We ran HSE06 on the Va_Hf–Zr_Hf pair in monoclinic HfO2 in P21/c (in the most stable geometry along its diffusion pathway) (remark: a rival form or path lies close; not checked against measurements) and found that its minimum eigenvalue of the elastic dipole tensor P(q = -4), electron chemical potential at the VBM (positive for a defect that expands the host) is 3.7 eV, its intermediate principal value of the force dipole tensor (elastic dipole, positive for dilation of the crystal) in the -4 charge state, E_F at the valence band top is 10.0 eV and its P_max(q = -4, E_F = E_VBM), largest eigenvalue of the elastic dipole tensor (positive = expansion) is 23.7 eV.